## diamond (C), nickel on a lattice site, charge -1, spin 3/2, about Td symmetry, nucleus: C with 3 C at 1.50 Å and 1 Ni at 1.77 Å, 1.77 Å from the atom with the most spin, mean of 4 alike
DD-PBE0 on HSE06 geometries results
A_iso(¹³C): 12.9 MHz
¹³C anisotropic hyperfine parameter b (A∥ = a + 2b): 10.6 MHz
Voronoi atomic spin population ρ: 0.250 electrons

## 4H-SiC, pair made of fluorine at an interstitial site and magnesium substituting for silicon, 4H polytype, charge 0, spin 1/2, on the quasi-cubic site of Si, about Cs symmetry, nucleus: C with 3 Si at 1.81 to 1.83 Å and 1 Mg at 2.02 Å, 3.61 Å from the atom with the most spin, mean of 2 alike
DD-PBE0 on HSE06 geometries results
A_iso(¹³C): 3.08 MHz
¹³C anisotropic hyperfine parameter b (A∥ = a + 2b): 4.60 MHz
Voronoi atomic spin population ρ: 0.042 electrons

## h-BN, pair made of oxygen substituting for nitrogen and carbon substituting for nitrogen, at the measured lattice, charge +1, spin 1/2, about Cs symmetry, nucleus: C with 3 B at 1.49 to 1.52 Å, part of the defect and with the most spin
DD-PBE0 on HSE06 geometries results
A_iso(¹³C): 29.6 MHz
¹³C anisotropic hyperfine parameter b (A∥ = a + 2b): 54.4 MHz
Voronoi atomic spin population ρ: 0.603 electrons

## monoclinic HfO2, pair made of zirconium substituting for hafnium and carbon substituting for oxygen, charge +3, spin 1/2, on the O site with 3 Hf at a mean 2.08 Å, about C1 symmetry, nucleus: C with 2 O at 1.38 to 1.40 Å, 2 Hf at 2.31 to 2.45 Å and 1 Zr at 2.63 Å, part of the defect and with the most spin
DFT-HSE06 results
A_iso(¹³C): 95.4 MHz
¹³C anisotropic hyperfine parameter b (A∥ = a + 2b): 59.7 MHz
Voronoi atomic spin population ρ: 0.546 electrons
PAW-sphere s spin population of the atom: 0.023 electrons
PAW-sphere p spin population of the atom: 0.298 electrons

## InP, pair made of carbon substituting for phosphorus and carbon substituting for phosphorus, charge +1, spin 1/2, about Cs symmetry, nucleus: C with 1 C at 1.26 Å and 3 In at 2.34 to 2.57 Å, part of the defect, 5.12 Å from the atom with the most spin
r2SCAN on HSE06 geometries results
remark: this charge is never the stable one; in a test radical the isotropic part was over 25% off the all-electron value
A_iso(¹³C): -1.05 MHz
¹³C anisotropic hyperfine parameter b (A∥ = a + 2b): -0.04 MHz

## α-Al2O3 (R-3c), C on Al's site next to La on Al's site, charge +2, spin 1/2, about C1 symmetry, nucleus: C with 3 O at 1.28 to 1.30 Å, part of the defect, 2.64 Å from the atom with the most spin
r2SCAN on HSE06 geometries results
remark: in a test radical the isotropic part was over 25% off the all-electron value
A_iso(¹³C): 0.01 MHz
¹³C anisotropic hyperfine parameter b (A∥ = a + 2b): 0.61 MHz

## hexagonal La2O3 (#164), carbon substituting for oxygen, charge 0, spin 1, on the O site with 6 La at a mean 2.73 Å, about C2h symmetry, nucleus: C with 6 La at 2.79 to 2.80 Å and 6 O at 3.13 to 3.20 Å, part of the defect and with the most spin
DFT-HSE06 results
A_iso(¹³C): 10.7 MHz
¹³C anisotropic hyperfine parameter b (A∥ = a + 2b): -30.8 MHz
Voronoi atomic spin population ρ: 1.612 electrons
PAW-sphere s spin population of the atom: 0.029 electrons
PAW-sphere p spin population of the atom: 0.707 electrons